DFT results

BCl₃ on clean tetragonal SrTiO₃(001) with an outermost TiO₂ layer, molecularly adsorbed at 0.83 per nm² by r2SCAN+rVV10 (remark: the real surface's reconstruction is left out) → net charge of the adsorbed species by Bader partitioning 0.08 e, vacuum level shift upon adsorption 0.76 eV
(CH₃)₂NNH₂ adsorbed on the MeCp-precovered Ir(111) surface (1.9 MeCp/nm²), surface cell area 1.61 nm² by rev-vdW-DF2 → net charge of the adsorbed species by Bader analysis 0.22 e, ΔΦ_ads -0.42 eV, highest adsorbate normal-mode frequency (harmonic approximation) 3311 1/cm